Simulation summary

r2SCAN+rVV10 gives Mn2 cluster on Ag(111) (lowest heaped or upright form) a shortest Mn-Mn distance in the cluster of 2.63 Å, a shortest adsorbate–Ag(surface) distance of 2.66 Å, a net atomic charge summed over the cluster, Bader method of 0.68 e, a net spin magnetization of the cluster by Hirshfeld partitioning of 0.1 μB and a cluster adhesion energy referenced to the unrelaxed gas-phase cluster in its supported shape (positive means bound) of 2.27 eV.
HSE06 on r2SCAN geometries predicts that an O atom (bonded to 2 In and 2 Zn at 2.03 to 2.12 Å) in amorphous mixed oxide of indium, gallium and zinc in the atomic proportions 1:3:6 (defect-free, quenched sample 6) (remark: such values missed their lab check; a learned potential made the glass) has a C_Q (e²qQ/h) of ¹⁷O of 2.75 MHz.